a-Ga2O3, metal with the most spin at an O vacancy holding one H (charge 0; with one electron trapped on metals); HSE06 on r2SCAN geometries (remark: not checked against measurements; a learned potential made the glass; this method's Ga and In couplings were 30 to 70% too small in two measured radicals; the isotropic part lacks core polarization; such forms are almost never the stable ones; some sites may ionize in a larger cell); isotropic ⁶⁹Ga hyperfine coupling (mean over 33 sites where that is Ga): 2984 MHz; isotropic ⁶⁹Ga hyperfine coupling (lowest of 33 sites where that is Ga): 1015 MHz; isotropic ⁶⁹Ga hyperfine coupling (highest of 33 sites where that is Ga): 5016 MHz; scatter (1σ) of the isotropic ⁶⁹Ga hyperfine coupling (over 33 sites where that is Ga): 1200 MHz; isotropic ⁶⁹Ga hyperfine coupling (mean over the 18 sites where it's bonded to 3 O): 3105 MHz
amorphous Ga-Zn oxide (Ga:Zn = 1:1), Ga atom (neighbours O at 1.86, 1.87 and 2.06 Å; nearest metal Ga at 3.01 Å; 1.84 Å from the defect) with the most spin in its sphere at an O vacancy holding one H (charge 0; as H on metal; the missing O was bonded to 2 Ga and 1 Zn; nearest metals Ga at 1.8 Å, Ga at 1.8 Å, Ga at 3.5 Å, Zn at 3.6 Å and Zn at 3.6 Å); LAK on r2SCAN geometries (remark: not checked against measurements; a learned potential made the glass; the isotropic part lacks core polarization; this form is never the stable one in HSE06); isotropic ⁶⁹Ga hyperfine coupling: 4533 MHz; principal ⁶⁹Ga hyperfine value (smallest in size): 4459 MHz; principal ⁶⁹Ga hyperfine value (middle in size): 4465 MHz; principal ⁶⁹Ga hyperfine value (largest in size): 4676 MHz